clean Mo(110) surface, MoCl5 adsorbed on a full inhibitor layer of pyridine (bound by pyridine → C5H4N* + ½ H2; 4.6 per nm²), 1.54 nm² surface unit cell by transition-state theory on rev-vdW-DF2//r2SCAN+rVV10 (remark: not checked against measurements; each molecule is taken to wait as the bound ion; the adsorbed precursor is ionized, so this holds only at about one per cell; with estimated vibrations) -> E_a(molecular desorption, 400 °C) in the Arrhenius rate law 1.87 eV, lg(k_des/s⁻¹), molecular desorption, T = 250 °C -1.2, lg(k_des/s⁻¹), molecular desorption, T = 400 °C 2.8, lg(k_des/s⁻¹), molecular desorption, T = 550 °C 5.4
amorphous Si3N4 film surface with NH2 and NH site densities of 4.3 and 4.3 nm⁻², respectively, Mo(CO)6 adsorbed on a full inhibitor layer of HCOOH (bound by HCOOH + NH2* → CHO2* + NH3; 4.3 per nm²), 1.16 nm² surface unit cell by transition-state theory on ωB97M-V//r2SCAN+rVV10 (remark: not checked against measurements; one patch of a glass that a learned potential made; the slab has a lower form; with estimated vibrations) -> E_a(molecular desorption, 250 °C) in the Arrhenius rate law 0.50 eV, lg(k_des/s⁻¹), molecular desorption, T = 150 °C 10.4, lg(k_des/s⁻¹), molecular desorption, T = 250 °C 11.6, lg(k_des/s⁻¹), molecular desorption, T = 350 °C 12.3
amorphous SiO2 with 4.1 OH per 100 Å² of surface, tetrakis(dimethylamido)hafnium adsorbed on a full inhibitor layer of butanoic acid (bound by nPrCOOH + OH* → C4H7O2* + H2O; 3.4 per nm²), 1.45 nm² surface unit cell by transition-state theory on r2SCAN+rVV10 (remark: not checked against measurements; one patch of a glass that a learned potential made; the slab has a lower form; with estimated vibrations) -> E_a(molecular desorption, 250 °C) in the Arrhenius rate law 0.73 eV, log10 A (s⁻¹), molecular desorption, 250 °C 19.1, lg(k_des/s⁻¹), molecular desorption, T = 150 °C 10.4, lg(k_des/s⁻¹), molecular desorption, T = 250 °C 12.1
clean W(110) surface, (cyclopentadienyl)tris(dimethylamido)hafnium adsorbed on a full inhibitor layer of N,N-dimethylaniline (bound by PhNMe2 → C8H10N* + ½ H2; 2.0 per nm²), 1.48 nm² surface unit cell by transition-state theory on r2SCAN+rVV10 (remark: not checked against measurements; with estimated vibrations) -> E_a(molecular desorption, 250 °C) in the Arrhenius rate law 0.82 eV, log10 A (s⁻¹), molecular desorption, 250 °C 19.1, lg(k_des/s⁻¹), molecular desorption, T = 150 °C 9.3, lg(k_des/s⁻¹), molecular desorption, T = 250 °C 11.2, lg(k_des/s⁻¹), molecular desorption, T = 350 °C 12.4
amorphous HfO2 with 6.7 OH per 100 Å² of surface, (cyclopentadienyl)tris(dimethylamido)hafnium adsorbed on a full inhibitor layer of acetic acid (bound by AcOH + OH* → C2H3O2* + H2O; 6.7 per nm²), 1.19 nm² surface unit cell by transition-state theory on HSE06-D3(BJ)//r2SCAN+rVV10 (remark: not checked against measurements; one patch of a glass that a learned potential made; with estimated vibrations) -> E_a(molecular desorption, 250 °C) in the Arrhenius rate law 0.82 eV, lg(k_des/s⁻¹), molecular desorption, T = 150 °C 9.3, lg(k_des/s⁻¹), molecular desorption, T = 250 °C 11.2, lg(k_des/s⁻¹), molecular desorption, T = 350 °C 12.4
amorphous Al2O3 with 7.2 OH per 100 Å² of surface, MoOCl4 adsorbed on a full inhibitor layer of ethanol (bound by EtOH + OH* → C2H5O* + H2O; 5.4 per nm²), less one molecule per cell,, 1.11 nm² surface unit cell by transition-state theory on optB88-vdW//r2SCAN+rVV10 (remark: not checked against measurements; one patch of a glass that a learned potential made; the slab has a lower form; with estimated vibrations) -> E_a(molecular desorption, 400 °C) in the Arrhenius rate law 1.02 eV, lg(k_des/s⁻¹), molecular desorption, T = 250 °C 7.6, lg(k_des/s⁻¹), molecular desorption, T = 400 °C 9.9, lg(k_des/s⁻¹), molecular desorption, T = 550 °C 11.2
clean Ru(0001) surface, bis(ethylcyclopentadienyl)ruthenium adsorbed on a full inhibitor layer of 3-hexyne (bound by hexyne → C6H9* + ½ H2; 3.2 per nm²), 1.57 nm² surface unit cell by transition-state theory on rev-vdW-DF2//r2SCAN+rVV10 (remark: not checked against measurements; with estimated vibrations) -> E_a(molecular desorption, 250 °C) in the Arrhenius rate law 0.55 eV, lg(k_des/s⁻¹), molecular desorption, T = 150 °C 11.7, lg(k_des/s⁻¹), molecular desorption, T = 250 °C 12.9
bare Cu(111), (cyclopentadienyl)trimethoxohafnium adsorbed, 0.88 nm² cell by transition-state theory on rev-vdW-DF2//r2SCAN+rVV10 (remark: this method missed its lab check on desorption) -> E_a(molecular desorption, 250 °C) in the Arrhenius rate law 0.74 eV, lg(k_des/s⁻¹), molecular desorption, T = 150 °C 11.3, lg(k_des/s⁻¹), molecular desorption, T = 250 °C 13.0